{"compound": "SbPSe", "space_group": "P4/nmm, tetragonal", "method": "LDA (VWN)", "remark": "doubtful", "electronic DOS in a window of about ±0.2 eV centered on the Fermi energy [states/eV per atom]": 0.465}
{"compound": "NaTiPO5", "space_group": "C2/c", "method": "DFT (LDA)", "calculated smallest direct gap [eV]": 2.998}
{"compound": "ordered ZrTe₀.₅Se₀.₅", "space_group": "P2₁/m, monoclinic", "method": "DFT-PBEsol", "electronic DOS in a window of about ±0.4 eV centered on the Fermi energy [states/eV per atom]": 0.472, "ΔE relative to the Pmc21 configuration [meV/atom]": -45.96}
{"compound": "VCr₂CoRh₄", "space_group": "I4/mmm, tetragonal", "system": "at 3 GPa", "method": "DFT-PBEsol", "remark": "doubtful", "volume change [%]": -1.171}
{"compound": "Lu3Ru2Al", "space_group": "P4/mmm", "method": "DFT-PBEsol", "average volume per atom [Å^3/atom]": 19}
{"compound": "Ni₄AgPdSn₈", "space_group": "C2/m, monoclinic", "method": "HISS", "average volume per atom [Å^3/atom]": 19}
{"compound": "Ru₂Co₃Ag₃", "space_group": "Pmm2, orthorhombic", "method": "DFT (r2SCAN)", "magnetic moment per atom [Bohr magnetons per atom]": 1.1}
{"compound": "ordered RhIn₀.₂Al₀.₈", "space_group": "P4/mmm, tetragonal", "method": "PET-OMat-S (machine-learned potential)", "average volume per atom [Å^3/atom]": 14}
{"compound": "TiTa3SSe7", "space_group": "Pm", "method": "r2SCAN+D3(BJ)", "formation energy per atom [eV/atom]": -1.0}
{"compound": "BaTeP2O8", "space_group": "C2/m", "method": "MACE-MPA-0 (machine-learned potential)", "remark": "without LO-TO splitting", "top zone-centre optical mode [cm⁻¹]": 1095}
{"compound": "Ba4Sn2Sb5", "space_group": "P2/m", "method": "AM05", "calculated band gap [eV]": 0.0}
{"compound": "SnTeSe₄", "space_group": "C2/m, monoclinic", "method": "DFT (LDA)", "remark": "doubtful: the gap is so narrow that the bands may be crossed or inverted", "calculated smallest direct gap [eV]": 0.559}
{"compound": "Cr₃GaTiSe₈", "space_group": "R3m, rhombohedral", "system": "spins up-up-down", "method": "AM05", "magnetic moment per atom [Bohr magnetons per atom]": 0.2}
{"compound": "NbVRu₄Zn₂", "space_group": "P4/mmm, tetragonal", "method": "optPBE-vdW", "average volume per atom [Å^3/atom]": 14}
{"compound": "Ba₆Zn₂AgIn₃", "space_group": "Immm, orthorhombic", "method": "DFT (r2SCAN)", "remark": "doubtful: the k-mesh, or the interpolation on it, may be too coarse", "unit cell dimension a [angstrom]": 5.932, "cell parameter along the b axis [angstrom]": 8.330, "length of lattice vector c [angstrom]": 17.80}
{"compound": "Hf₂ScN", "space_group": "P6₃/mmc, hexagonal", "method": "DFT (r2SCAN)", "electronic DOS in a window of about ±0.2 eV centered on the Fermi energy [states/eV per atom]": 0.849}